compound & space group & functional & direct absorption onset at α = 1 μm⁻¹ [eV] & calculated absorption onset relative to the band gap [eV] & direct absorption onset at α = 10 μm⁻¹ [eV] & α at 589 nm (direct transitions only) [per μm] & ideal solar cell efficiency for a 0.5 μm thick absorber with direct absorption only [%] \\
\hline
LiTlZnF$_{4}$ & P2$_{1}$/m & r2SCAN shifted to the HSE06 gap & 5.29 & 0.05 & 5.55 & 0.00 & 0.0 \\
B$_{2}$SO$_{6}$ & Ibam & r2SCAN shifted to the HSE06 gap & 9.33 & 0.56 & 9.55 & 0.00 & 0.0 \\
Sr2PbMnCl8 & P2/m & r2SCAN+U+rVV10 shifted to the HSE06 gap & 4.92 & 0.11 & 5.10 & 0.00 & 0.0 \\
C20H22B2N2O14 & P-1 & r2SCAN+rVV10 shifted to the HSE06 gap & 4.06 & 0.43 & 4.10 & 0.00 & 0.0 \\
RaNiH$_{6}$ & R$\bar{3}$m & r2SCAN shifted to the HSE06 gap & 3.60 & 0.17 & 3.76 & 0.00 & 0.8 \\
PtO2 & R-3m & r2SCAN+rVV10 shifted to the HSE06 gap & 3.63 & 0.65 & 3.93 & 0.00 & 0.6 \\
CoCl2·6H2O & C2/m & r2SCAN+U+rVV10 shifted to the HSE06 gap & 5.16 & 0.19 & 7.15 & 0.00 & 0.0 \\
CeCm(PO$_{4}$)$_{2}$ & I$\bar{4}$m2 & r2SCAN+U shifted to the HSE06 gap & 4.90 & 0.37 & 7.90 & 0.00 & 0.0 \\